First-principles data

Crystal	Space group	Theory	Remark	Heat of formation [eV per atom]
Mg3Y4Bi	R-3m, No. 166	HSE06	doubtful: it includes the strain energy of another functional's geometry	-0.32
RhAsSe	P213	r2SCAN	-	-0.67
PrTeCl	P4/nmm, No. 129	MS0	-	-2.13
Pt5Ag4	I4/mmm	HSE06	doubtful: it includes the strain energy of another functional's geometry	0.00
AgCuGa2Te3Se	P1, No. 1	SevenNet-0 (machine-learned potential)	-	-0.33
Pt3TiTeSe7	Cm, No. 8	rVV10	-	-0.47
PdAu3Cu2In3	P-62m	HSE06	doubtful: it includes the strain energy of another functional's geometry	-0.22
Al2Sn4O11	P-1, No. 2	rev-vdW-DF2	-	-2.06